DFT results

Q: What does HSE06 give for Hg2MgSe4Zn (Ama2) (remark: doubtful: it includes the strain energy of another functional's geometry)?
A: The energy relative to the I-42m order is 8.607 meV/atom.

Q: What does PBEsol give for AuCuPtSc (Pmmm)?
A: The lowest optical phonon at the zone centre (negative if imaginary) is 78.74 cm⁻¹.

Q: What does HSE06 give for Pb3Sn (Pmmn) (remark: doubtful: it includes the strain energy of another functional's geometry)?
A: The energy of formation is 0.19 eV/atom.

Q: What does PBEsol give for Fe3Pd4RuSc8 (I4/mmm) (under 3 GPa pressure)?
A: The volume is 15.7 Å³/atom.

Q: What does Stillinger-Weber (force field) give for Cd5Hg2STe6 (Cm)?
A: The bulk modulus is 45 GPa.

Task: estimate the LDA result for S4Te4VW3 (P3m1).
Answer: density of states within about 0.4 eV of the Fermi level 0.476 states/eV per atom and spin polarisation near the Fermi level -1.02 %

Q: What does PBEsol give for NbO6Ti2 (P-31m) (remark: doubtful)?
A: The energy of formation is -2.96 eV/atom.

Q: What does MACE-MPA-0 (machine-learned potential) give for CoIrSi (P4/nmm)?
A: The volume is 12.3 Å³/atom.